DFT results

Within DFT-r2SCAN, Mo12PtSi3 (space group Pmmm) is found to have a density of states at the Fermi energy including spin-orbit interaction of 0.45 per eV per atom.
Within r²SCAN+U, Ba₂YFeO₅ (space group Cmc2₁, orthorhombic) is found to have a splitting between the top valence band and the next same-spin band of 0.00 eV.